First-principles data

Calculations on Pd(001) bonded to ZnGa2O4(001) (spinel type) with r2SCAN+rVV10 (remark: this method failed a lab check: a work of adhesion's change between two substrates) yield a work of separation (WoS) of 1.46 J/m², a W_ad (capped at 2γ_metal) of 1.46 J/m² and a Young's contact angle of 108 degrees.

Calculations on R-3m Cs2O(10-14) on Fm-3m LiH(100), fit 2 with r2SCAN+rVV10 yield a work of interfacial separation of 0.503 J/m², a minimum interfacial distance of 1.89 Å and an interface dipole potential step ΔV of -1.91 eV.

Calculations on Ge0.875Sn0.125/Si0.1875Ge0.71875Sn0.09375 on Ge0.875Sn0.125(001) with HSE06 + spin-orbit coupling yield a conduction-band offset (Si0.1875Ge0.71875Sn0.09375 minus Ge0.875Sn0.125) of 0.256 eV, a valence-band offset (Ge0.875Sn0.125 minus Si0.1875Ge0.71875Sn0.09375) of 0.104 eV, a calculated band gap E_g of Ge0.875Sn0.125 of 0.268 eV and a calculated band gap E_g of Si0.1875Ge0.71875Sn0.09375 of 0.629 eV.

With r2SCAN+rVV10 with HSE06 band edges, we obtain for the trigonal ZrS2(0001)/orthorhombic InVO4(010) interface a valence-band offset (ZrS2 minus InVO4) of 2.86 eV and a conduction-band offset (ZrS2 minus InVO4) of -0.114 eV.

With r2SCAN+rVV10, we obtain for a film of hexagonal WC(10-10) on cubic Li3Sb(100) (remark: this method failed a lab check: work of separation) a work of interfacial separation of 1.73 J/m².

Calculations on a vertical HfSeS/MoS2 heterostructure of monolayers with HSE06 with r2SCAN's spin-orbit shift yield a calculated band gap E_g of MoS2 of 2.07 eV and a calculated band gap E_g of HfSeS of 1.41 eV.

With r2SCAN with HSE06 band edges, we obtain for a film of Zr5Si3 on CdSe(000-1) (remark: this method failed a lab check: a barrier's change between two contacts on one III–V crystal; this method failed a lab check: a barrier's change between two nitrides or other such compounds on Si or Ge) an n-type Schottky barrier height of 0.339 eV and a p-type Schottky barrier height of 1.08 eV.

With r2SCAN+rVV10 with HSE06 band edges, we obtain for the cubic BAs(110)/orthorhombic Si2CN4(100) interface a valence-band offset (BAs minus Si2CN4) of 2.48 eV and a conduction-band offset (BAs minus Si2CN4) of -1.53 eV.

Calculations on Ge2Si2O7 (No. 15) with DFT (r2SCAN) yield a crystal density of 4.05 g/cc, a decomposition energy (negative if stable) of 109 meV/atom and a cohesive energy E_c of 5.64 eV atom⁻¹.

With r2SCAN with HSE06 band edges, we obtain for a film of La on SiGe(001) an n-type Schottky barrier height of 0.471 eV and a p-type Schottky barrier height of 0.564 eV.

Calculations on amorphous Ca2Ta2O7 on 4H-SiC with dielectric-dependent PBE0 (remark: a learned potential made the glass) yield a calculated dielectric film band gap (E_g) of 6.34 eV.

Calculations on Pt on amorphous HfO2 with r2SCAN with HSE06 band edges (remark: a learned potential made the glass; doubtful) yield a p-type Schottky barrier height of 2.77 eV. Measurements on Pt on HfO2 find a Schottky barrier for holes of 2.8 eV (film, 298 K, insulator valence band top to Pt Fermi level, XPS valence band spectra).

Calculations on P63/mmc Ho(0001) on Fdd2 Sr3As4(010) with r2SCAN+rVV10 (remark: this method failed a lab check: work of separation) yield a work of interfacial separation of 2.06 J/m².

Calculations on a film of hexagonal BN(0001) on zinc-blende AlSb(110) with r2SCAN+rVV10 yield a work of interfacial separation of 0.222 J/m², a minimum interfacial distance of 3.59 Å and an interface dipole potential step ΔV of -0.227 eV.

With r2SCAN+rVV10 with HSE06 band edges, we obtain for the SiO2(100) [P4_12_12]/half-Heusler LiZnN(110) interface a valence-band offset (SiO2 minus LiZnN) of -3.98 eV and a conduction-band offset (SiO2 minus LiZnN) of 1.68 eV.

Calculations on Sn3Zn4CdHg3PbO16 (No. 1) with hybrid DFT (HSE06) yield a calculated VBM–CBM gap of 1.6 eV.

With HSE06 + spin-orbit coupling, we obtain for an In0.6875Ga0.3125As0.5625P0.4375/InAlAs (68.75% In) heterostructure on a (001) InP substrate a conduction-band offset (In0.6875Al0.3125As minus In0.6875Ga0.3125As0.5625P0.4375) of 0.165 eV, a valence-band offset (In0.6875Ga0.3125As0.5625P0.4375 minus In0.6875Al0.3125As) of -0.0466 eV, a calculated band gap E_g of In0.6875Ga0.3125As0.5625P0.4375 of 0.884 eV and a calculated band gap E_g of In0.6875Al0.3125As of 1.00 eV.

With HSE06 with r2SCAN's spin-orbit shift, we obtain for a vertical ZrSeS/PdS2 heterostructure of monolayers a calculated band gap E_g of PdS2 of 2.21 eV and a calculated band gap E_g of ZrSeS of 1.38 eV.

With r2SCAN+rVV10, we obtain for a film of emplectite BiCuS2(001) on orthorhombic GeSe(100) a work of interfacial separation of 0.413 J/m², a minimum interfacial distance of 2.45 Å and an interface dipole potential step ΔV of 0.297 eV.

Calculations on a film of tetragonal BiOCl(001) on tetragonal BaTe3(001) with r2SCAN+rVV10 yield a work of interfacial separation of 0.206 J/m², a minimum interfacial distance of 3.57 Å and an interface dipole potential step ΔV of 0.291 eV.

With r2SCAN+rVV10, we obtain for Pt(001) bonded to TeO2(101) (paratellurite type) an interfacial separation of 2.03 Å.

With r2SCAN+rVV10, we obtain for a film of cubic Ca(100) on orthorhombic CrB(010) a work of interfacial separation of 2.09 J/m², a minimum interfacial distance of 2.54 Å and a contact potential of -2.18 eV.

With DFT (r2SCAN), we obtain for Fe3Mn2Si (No. 194) a bulk modulus B of 126 GPa.

Calculations on a vertical WSSe/HfSeS heterostructure of monolayers with r2SCAN+rVV10 yield an interlayer adhesion energy of 15.7 meV/Å^2, an interlayer spacing of 3.50 Å and a potential step due to the interface dipole of -0.0519 eV.